Simulation summary

compound	system	functional	remark	free surface segregation energy, bulk CoSi2 substitutional site → CoSi2 fracture surface (negative when surface-bound) [eV]
Cu replacing Si at the CoSi2(111)/w-AlN(000-1) coincidence interface (Si-terminated CoSi2, N-terminated AlN)	one solute atom per 1.10 nm², with AlN strained 0.7% and 0.7% to fit a 9:13 surface-cell match at 13.9° rotation	r2SCAN	not checked against measurements; an idealized interface, with no sites tried inside the AlN; the conductor would break within itself first	-0.34
Mg_Si at the CoSi2(111) (Si-terminated)/TaN(0001) (WC-type, Ta-terminated) coincidence interface	one solute atom per 0.86 nm², with TaN strained -2.2% and -2.2% to fit a 7:12 surface-cell match at 10.9° rotation	r2SCAN	not checked against measurements; an idealized interface, with no sites tried inside the TaN; the conductor would break within itself first	-1.01